Sr2PdIn (R3m); r2SCAN+rVV10; electric field gradient (EFG) V_zz at palladium nuclei 7.26 ×10²¹ V/m²; Pd quadrupolar asymmetry parameter η_Q 0.00; absolute value of eQV_zz/h at the palladium nucleus 116 MHz; highest Pd NQR frequency 34.8 MHz; electric field gradient (EFG) V_zz at indium nuclei 14.3 ×10²¹ V/m²; In quadrupolar asymmetry parameter η_Q 0.00